Calculated properties

Within MACE-MPA-0+D3(BJ) (machine-learned potential), TaHfYO6 (P4_2nm) is found to have a shear modulus (Hill average) of 83.35 GPa, a Young's modulus (Hill average) of 219.2 GPa, an elastic constant C11 of 248.6 GPa, an elastic constant C12 of 182.6 GPa, an elastic constant C13 of 130.7 GPa and an elastic constant C33 of 409.0 GPa.
RuRh4Ga5 (P4/mmm) was studied in SevenNet-0 (machine-learned potential), where its shear modulus (Hill average) equals 38.16 GPa, its Young's modulus (Hill average) equals 107.2 GPa, its elastic constant C11 equals 226.3 GPa, its elastic constant C12 equals 168.2 GPa, its elastic constant C13 equals 167.6 GPa and its elastic constant C33 equals 224.5 GPa.
Within MACE-MPA-0 (machine-learned potential), W2HfTiN4 (Pmm2) is found to have a shear modulus (Hill average) of 137.6 GPa, a Young's modulus (Hill average) of 361.8 GPa, a Poisson's ratio (Hill average) of 0.314, a longitudinal speed of sound in a polycrystal of 6.242 km/s, a transverse speed of sound in a polycrystal of 3.249 km/s and an elastic Debye temperature of 496.7 K.
SnSi7 (Cmm2) was studied in DFT-PBEsol, where its shear modulus (Hill average) equals 37.45 GPa, its Young's modulus (Hill average) equals 96.64 GPa, its Poisson's ratio (Hill average) equals 0.290, its Vickers hardness (empirical estimate) equals 5.656 GPa, its longitudinal speed of sound in a polycrystal equals 6.645 km/s and its transverse speed of sound in a polycrystal equals 3.614 km/s.
Ga4BP5 (I-4m2) was studied in GFN1-xTB (tight binding), where its shear modulus (Hill average) equals 42.41 GPa, its Young's modulus (Hill average) equals 108.3 GPa, its elastic constant C11 equals 142.1 GPa, its elastic constant C12 equals 38.24 GPa, its elastic constant C13 equals 59.13 GPa and its elastic constant C33 equals 132.0 GPa.
AlBN2 (Pmn2_1) was studied in DFT-PBEsol, where its shear modulus (Hill average) equals 166.6 GPa, its Young's modulus (Hill average) equals 411.2 GPa, its Poisson's ratio (Hill average) equals 0.234, its Vickers hardness (empirical estimate) equals 25.15 GPa and its longitudinal speed of sound in a polycrystal equals 11.86 km/s.
AgHg2TlSe2S2 (Cm) was studied in DFT-PBEsol, where its shear modulus (Hill average) equals 13.21 GPa, its Young's modulus (Hill average) equals 36.26 GPa, its Poisson's ratio (Hill average) equals 0.372, its longitudinal speed of sound in a polycrystal equals 2.992 km/s, its transverse speed of sound in a polycrystal equals 1.351 km/s and its elastic Debye temperature equals 151.5 K.
Within DFT-PBEsol, MgTeO4 (I-4) is found to have a shear modulus (Hill average) of 5.49 GPa, a Young's modulus (Hill average) of 13.95 GPa, an elastic constant C11 of 24.64 GPa, an elastic constant C12 of -0.94 GPa and an elastic constant C13 of 7.94 GPa.